Simulation summary

Crystal, System, Functional, Remark, Result
(100) silicon with a 2×1 dimer reconstruction and every dimer atom singly H-terminated, "etch step F2(g) → F (on a further Si and a further Si) + F (on the site's neighbour Si), with the surface's Si-Si parted (the first reaction of F2 near the Si-Si back bond of (*Si)2(*SiH)SiH; biaxially strained by -2%), simulation box with 1.14 nm² in-plane area", r2SCAN+rVV10, -, zero-point correction to the reaction energy (from the separated reactants to the product) 0.04 eV
β-Si3N4(10-10) with 4.5 NH2 and 4.5 NH per nm², "etch step (*N)3Si(NH2) + HCl(g) → (*N)2SiCl(NH2) + *NH (HCl breaking the Si-N back bond), 1.32 nm² cell", r2SCAN+rVV10, -, zero-point correction to the reaction energy (from the separated reactants to the product) 0.14 eV
clean amorphous Al₂O₃ surface, "etch step *AlBr + HBr(g) → *AlBr-Br + H (on 1 Br) (HBr splitting its H-Br bond; once the site has reacted with 1 HBr), before the step the site Al has bonds of 1.71, 1.79 and 1.82 (to O) and 2.27 Å (to Br), 1.11 nm² slab cell", r2SCAN+rVV10, one patch of a glass that a learned potential made; other bonds change too; the product isn't quite the equation's, zero-point correction to the reaction energy (from the separated reactants to the product) 0.04 eV
bare m-ZrO₂(-111) surface, "ligand transfer O* + BBr3 → O-BBr2* + Br*, which hands Br to a top Zr atom (originally bonded to 6 O), periodic surface cell, 1.33 nm² in area", r2SCAN+rVV10, the ligand ends on another atom, zero-point correction to the reaction energy (from the separated reactants to the product) 0.04 eV
amorphous TiO2, "reaction Ti-O + HBr → Ti-Br + H-O of one molecule with one Ti-O bond, at one 2.08 Å bond picked for a low transition state and for a low product, with the attacked Ti bonded to 5 O, and the leaving O to 2 Ti at an angle of 143° to the bond", r2SCAN+rVV10, a learned potential made the glass; other bonds change too; the molecule falls apart with no barrier; the attacked bond doesn't fully break, zero-point correction to the reaction energy (from the free gas and the empty glass) 0.15 eV
"Si₀.₅Ge₀.₅(100)-(2×1), with one F on each dimer atom", "etch step (*Ge)(*GeF)(*Si)SiF + F(g) → (*Ge)(*GeF)SiF2 + *Si• (F• breaking the Si-Si back bond), initial bond lengths at one Si site: Si–F 1.59 Å, Si–Si 2.36 Å, Si–Ge 2.39 and 2.47 Å, cell area 1.22 nm²", r2SCAN+rVV10, a structure isn't fully relaxed; its electronic state is in doubt; one random arrangement of the alloy, zero-point correction to the reaction energy (from the separated reactants to the product) 0.05 eV
Ru(10-10) bearing 1.1 terrace O per nm², "etch step *Ru + *O → RuO(g) (the Ru is an adatom, and takes O from the terrace), periodic surface cell, 0.92 nm² in area", r2SCAN+rVV10, its electronic state is in doubt; r2SCAN+rVV10's magnetism here may be an artefact; the open-shell product is less sure, zero-point correction to the reaction energy (to the separated products) -0.06 eV